| Formula | Space group | Theory | Result | experimental value |
|---|---|---|---|---|
| Ge2SiSe6 | C2/c | r2SCAN+rVV10 | ρ_calc 4.48 g/cm³; energy above the convex hull of competing phases 51 meV per atom; cohesive energy (E_coh) 3.56 eV atom⁻¹ | - |
| MgZnSn2As4 (magnesium zinc tin arsenide) | I-4, #82 | r2SCAN+rVV10 | ρ_calc 4.98 g/cm³; energy above the convex hull of competing phases 8 meV per atom; cohesive energy (E_coh) 3.15 eV atom⁻¹ | - |
| Sr4Cu2O7 (strontium copper oxide) | P2_1/c, #14 | r2SCAN+U | ρ_calc 5.43 g/cm³; energy above the convex hull of competing phases -1 meV per atom | - |
| FePO4 | Imma | r2SCAN+U | ρ_calc 3.39 g/cm³; energy above the convex hull of competing phases 18 meV per atom | FePO4 (phase not stated): density = 3.04 g/cm³ |
| Hf3C2O | C2/m, #12 | DFT-r2SCAN | ρ_calc 12.96 g/cm³; energy above the convex hull of competing phases 36 meV per atom; cohesive energy (E_coh) 7.87 eV atom⁻¹; N(E_F) 0.23 per eV per atom | - |
| LiGe3SbTe5 | R3m, #160 | DFT-r2SCAN | ρ_calc 5.82 g/cm³; energy above the convex hull of competing phases 50 meV per atom; cohesive energy (E_coh) 2.92 eV atom⁻¹ | - |
| Sr2Pd3Sn5 intermetallic | Ibam, #72 | DFT-r2SCAN | ρ_calc 7.47 g/cm³; energy above the convex hull of competing phases -10 meV per atom; cohesive energy (E_coh) 3.88 eV atom⁻¹; N(E_F) 0.35 per eV per atom | - |
| Mg2Sn3O8 (magnesium tin oxide) | P4_332, #212 | DFT-r2SCAN | ρ_calc 5.36 g/cm³; energy above the convex hull of competing phases 56 meV per atom; cohesive energy (E_coh) 4.92 eV atom⁻¹ | - |
| Ca3Rh7B2 | R-3m | DFT-r2SCAN | ρ_calc 7.67 g/cm³; energy above the convex hull of competing phases 36 meV per atom; cohesive energy (E_coh) 5.26 eV atom⁻¹; N(E_F) 0.62 per eV per atom | - |
| Sn5Te6 | C2/m | DFT-HSE06 | ρ_calc 6.29 g/cm³; energy above the convex hull of competing phases 26 meV per atom | - |
| ditungsten nitride (W2N) | P6_3/mmc, #194 | DFT-r2SCAN | ρ_calc 17.44 g/cm³; energy above the convex hull of competing phases 72 meV per atom; cohesive energy (E_coh) 7.16 eV atom⁻¹; N(E_F) 0.53 per eV per atom | W2N (cubic, Fm-3m): density = 17.7 g/cm³ |
| MgZn2N2 (magnesium zinc nitride) | P-3m1, #164 | DFT-r2SCAN | ρ_calc 5.58 g/cm³; energy above the convex hull of competing phases 29 meV per atom | - |